Computed values

formula, space group, method, result
Th2Ga2Te, R-3m, r²SCAN+rVV10, nearest-neighbour spacing d(Ga–Ga) 2.44 Å; shortest Th–Ga bond length 3.16 Å; shortest Th–Te bond length 3.25 Å
Fe2SnI8, C2/m, r²SCAN with spin–orbit coupling, magnetocrystalline anisotropy constant 0.20 MJ/m³; magneto-crystalline anisotropy energy E_MCA 0.28 meV per magnetic atom